Calculated properties

With HSE06, we obtain for Sr4Zr3TiO12 (P4/mmm) a magnetic moment per atom of 0.00 Bohr magnetons per atom. With r2SCAN+rVV10, we obtain for ZnBeGe2N4 (I-4) a magnetic moment per atom of 0.00 Bohr magnetons per atom. With r2SCAN, we obtain for Sc6Te2S (P2_1/c) a magnetic moment per atom of 0.00 Bohr magnetons per atom. Calculations on Ba5Bi2O2 (P4/mmm) with r2SCAN+rVV10 yield a magnetic moment per atom of 0.00 Bohr magnetons per atom. With HSE06, we obtain for CuZn2AlSe4 (I-42m) a magnetic moment per atom of 0.00 Bohr magnetons per atom. Calculations on Mg4As2O9 (P-3c1) with HSE06 yield a magnetic moment per atom of 0.00 Bohr magnetons per atom. Calculations on MgIn2O4 (magnesium indium oxide) (Imma) with r2SCAN+rVV10 yield a magnetic moment per atom of 0.00 Bohr magnetons per atom. With r2SCAN, we obtain for HgMn2Te4 (Fd-3m) a magnetic moment per atom of 1.14 Bohr magnetons per atom. With r2SCAN, we obtain for HgPb7 (Fm-3m) a magnetic moment per atom of 0.00 Bohr magnetons per atom. With r2SCAN+rVV10, we obtain for ErCl3 (erbium(III) chloride) (P6_3/mmc) (remark: 4f moments left out) a magnetic moment per atom of 0.00 Bohr magnetons per atom. With HSEsol, we obtain for ordered ZnTe0.5Se0.5 (P-4m2) a magnetic moment per atom of 0.00 Bohr magnetons per atom. Calculations on Li3Au13 (Amm2) with r2SCAN yield a magnetic moment per atom of 0.00 Bohr magnetons per atom. With r2SCAN, we obtain for Sc5GeS4 (I4/m) a magnetic moment per atom of 0.00 Bohr magnetons per atom. With r2SCAN+rVV10, we obtain for LiCu2O2 (Pnma) a magnetic moment per atom of 0.00 Bohr magnetons per atom. With r2SCAN, we obtain for Ta3AlC (Pm-3m) (remark: the magnetic order is undecided) a magnetic moment per atom of 0.23 Bohr magnetons per atom. With r2SCAN, we obtain for HoCuGe (P63mc) (remark: 4f moments left out) a magnetic moment per atom of 0.00 Bohr magnetons per atom. With r2SCAN, we obtain for BaAg4Al6 (P-6m2) a magnetic moment per atom of 0.00 Bohr magnetons per atom. Calculations on Sr2Mg2Sb3 (C2/m) with r2SCAN+rVV10 yield a magnetic moment per atom of 0.00 Bohr magnetons per atom. Calculations on Sr2TeI2 (R-3m) with HSE06+D3 yield a magnetic moment per atom of 0.00 Bohr magnetons per atom. Calculations on 6H-perovskite Ba3InRu2O9 with r2SCAN yield a magnetic moment per atom of 0.00 Bohr magnetons per atom. Calculations on InSb3S6 (R3m) with HSE06+D3 yield a magnetic moment per atom of 0.00 Bohr magnetons per atom. With r2SCAN, we obtain for wurtz-stannite Ag2CdSiS4 a magnetic moment per atom of 0.00 Bohr magnetons per atom. With r2SCAN+rVV10, we obtain for Ag2WS4 (silver tungsten sulfide) (I-42m) a magnetic moment per atom of 0.00 Bohr magnetons per atom. With r2SCAN, we obtain for γ-zirconium monohydride a magnetic moment per atom of 0.00 Bohr magnetons per atom.